DFT results

InGa3Te2S2 [Pm] by r²SCAN (remark: doubtful: it includes the strain energy of another functional's geometry) -> energy of mixing from Ga2TeS and In2TeS in the R3m structure 45.65 meV/atom